With transition-state theory on r2SCAN+rVV10 with RPBE's prefactor, we obtain for an isolated Ni atom adsorbed at the B-type ledge of Co(0001) (triangular microfacet geometry) (remark: this method missed its lab check on barriers) a rate per path of hopping along the step's foot (25 °C) of 1.2e+07 s⁻¹, a rate per path of hopping along the step's foot (100 °C) of 1.3e+08 s⁻¹, a rate per path of hopping along the step's foot (250 °C) of 2e+09 s⁻¹ and a rate per path of hopping along the step's foot (400 °C) of 9.4e+09 s⁻¹.